| Compound | Space group | Method | Magnetization M [μB per atom] |
|---|---|---|---|
| MgNiO$_2$ | I4$_1$/amd | r2SCAN+U | 0.00 |
| AcAl2CrO6 | C2/c | r2SCAN+U | 0.30 |
| Ag2Rh3O8 | C2/m | r²SCAN | 0.00 |
| C5H11CoNO7S | P21 | r2SCAN+rVV10 | 0.12 |
| Na$_3$ThPu$_2$Se$_6$ | C2/m | r2SCAN+rVV10 | 0.92 |
| Ti$_5$Ir$_4$Pd | P4/mmm | r²SCAN | 0.00 |
| molybdenum(III) metaphosphate | Cc | r2SCAN+U | 0.23 |
| Sc$_2$Cr$_2$C$_3$ | C2/m | r²SCAN | 0.00 |
| La$_2$AgBi | P4/mmm | r2SCAN+rVV10 | 0.24 |
| Ba$_6$AgSi$_2$ | Immm | r²SCAN | 0.02 |
| LiCuPuSe3 | Cmcm | r²SCAN | 0.00 |
| nickel hydroxide | Cm | r2SCAN+U | 0.00 |
| Fe$_3$OF$_5$ | Pmn2$_1$ | r2SCAN+U | 0.00 |
| Cr$_2$MnZn | P4mm | r²SCAN | 0.00 |
| Co$_3$NiN | Pm$\bar{3}$m | r²SCAN | 1.14 |
| ordered Cs$_{0.5}$Na$_{0.5}$HgF$_4$ | P$\bar{1}$ | r²SCAN | 0.00 |